DFT results

4H-silicon carbide (No. 186), silicon vacancy complexed with a carbon vacancy (V_Si–V_C), 4H polytype, charge -1, spin 1/2, on the quasi-cubic site of C and the quasi-cubic site of Si, about Cs symmetry by DD-PBE0 on HSE06 geometries -> spin population summed over all C atoms 0.96 electrons, spin population summed over all Si atoms 0.04 electrons